DFT results

formula & case & method & remark & ¹⁷O quadrupole coupling constant (C_Q) [MHz] \\
\hline
low-density amorphous structure of InGaZnO4 at 4.75 grams per cubic centimetre & O atom (bonded to 3 Zn at 1.84 to 1.96 Å), defect-free, melt-quenched sample 6 & LAK on r²SCAN geometries & such values missed their lab check; a learned potential made the glass & 4.19 \\